compound  symmetry  method  result
CdZrO₃  R-3, No. 148  r²SCAN+rVV10, averaged at 300 K  mean hole mass 2.20 mₑ
NaZn₄AsTe₃  P6₃mc, No. 186  r2SCAN  electronic permittivity 8.43; lowest optical vibration at Γ 36 cm⁻¹; highest vibration at Γ, with the longitudinal shift 267 cm⁻¹
LiLaAs₂  P4/nmm, No. 129  r2SCAN  formation energy -1.19 eV per atom
LiGaO₂  Pna2₁, No. 33  HSE06  formation energy -2.12 eV per atom
LiScRhGe  F-43m  isotropic Eliashberg theory in PBEsol  superconducting temperature by isotropic Eliashberg theory 1.7 K
Ca₂BeSi₃N₆  P1, No. 1  PBE  density 3.24 g/cm³; energy above competing phases 1 meV/atom; cohesive energy 5.61 eV/atom
ordered Na₀.₅Li₁.₅Hg  P6/mmm, No. 191  r2SCAN  magnetic moment 0.00 μB per atom
YP₂O₆F  I2₁2₁2₁, No. 24  r²SCAN, of the electrons alone, at long wavelengths  refractive index 1.593; birefringence 0.053